DFT results

orthorhombic ZrPd<sub>5</sub>(001) in Cmmm, terminated by 3 Pd, with ZrPd<sub>2</sub> beneath and, on the other side, ZrPd<sub>2</sub>-terminated, with 3 Pd beneath by DFT-r2SCAN -> averaged surface energy E<sub>surf</sub> 1.86 J/m^2, half the trace of the mean surface stress tensor (tensile positive) 2.0 N/m
orthorhombic AgPS in Pnma, H in an interstitial position, in the growth that favours it most by r2SCAN with HSE06 band edges -> energy of defect formation with the Fermi level at the gap centre 1.53 eV
triclinic Pb<sub>6</sub>B<sub>10</sub>O<sub>21</sub> in P-1, Si-on-B substitution, site 2i at 0.44 0.57 0.8 by DFT-HSE06 -> (+1/0) defect level above the top of the valence band 3.73 eV, (+1/0) defect level below the bottom of the conduction band 0.63 eV, (0/-1) defect level above the top of the valence band 3.78 eV, (0/-1) defect level below the bottom of the conduction band 0.58 eV
TiGeO4 in Cmmm, O vacancy, site 4h at 0.2 0 0.5, in the growth that favours it most by r2SCAN with HSE06 band edges (remark: further charges may be stable) -> energy of defect formation with the Fermi level at the gap centre -0.28 eV